Computed values

- O vacancy near the interface of SiO₂ on Si₀.₇₅Ge₀.₂₅(110) strained to Si, site in the amorphous SiO₂ film, 0.6 Å off interface 2, CN = 2 (Si): TASK (remark: one site in one model; one charge is only metastable; not converged with the cell's size; the same calculation in HSE06 missed its lab check) transition level above valence band of Si0.75Ge0.25 (+2/+1) -0.46 eV, transition level above valence band of Si0.75Ge0.25 (+2/0) -1.75 eV
- B on Si's site with added H near the interface of HfO2/SiO2 on Si0.75Ge0.25(001) strained to Si, 3.1 Å into Si₀.₇₅Ge₀.₂₅ from interface 1 (top (001) face of Si₀.₇₅Ge₀.₂₅, in contact with SiO₂): DFT-HSE06 (remark: one site in one model; one charge is only metastable; this method missed its lab check) transition level above valence band of Si0.75Ge0.25 (0/-1) 0.93 eV
- a Si vacancy near the interface of pseudomorphic Si0.75Ge0.25 on Si(001), 2.0 Å into the Si from interface 1, at a site bonded to 4 Si: HISS (remark: one site in one model; one charge is only metastable; a nearby site is lower; a lower state of another sort isn't counted; the same calculation in HSE06 missed its lab check) transition level above valence band of Si0.75Ge0.25 (+2/+1) -0.15 eV